Q: What does DFT-HSE06 give for a defect pair of a Mg dopant on a Zr site and a F dopant on an O site (Mg_Zr–F_O) in monoclinic ZrO2 (charge 0, spin 1/2, on the O site with 3 Zr at a mean 2.09 Å, about C1 symmetry, nucleus: Zr with 7 O at 2.05 to 2.25 Å, 2.25 Å from the atom with the most spin) (remark: this charge is never the stable one)?
A: The quadrupole coupling eQVzz/h of ⁹¹Zr is -28.5 MHz, the field-gradient asymmetry η is 0.37, the net spin on the atom (in its Voronoi cell) is -0.013 electrons, the net s spin on the atom (in its PAW sphere) is -0.003 electrons, the net p spin on the atom (in its PAW sphere) is -0.001 electrons and the net d spin on the atom (in its PAW sphere) is -0.010 electrons.

Q: What does DD-PBE0 on HSE06 geometries give for a defect pair of a N dopant on an O site and a N dopant on an O site (N_O–N_O) in HfZrO4 in No. 7 (polar orthorhombic phase, Hf and Zr in alternate (001) planes, charge +3, spin 1/2, on the O site with 2 Hf and 1 Zr at a mean 2.11 Å and the O site with 2 Hf and 2 Zr at a mean 2.19 Å, about C1 symmetry, nucleus: Zr with 5 O at 1.97 to 2.20 Å and 2 N at 2.26 to 2.42 Å, 2.42 Å from the atom with the most spin)?
A: The quadrupole coupling eQVzz/h of ⁹¹Zr is -57.8 MHz and the net spin on the atom (in its Voronoi cell) is 0.060 electrons.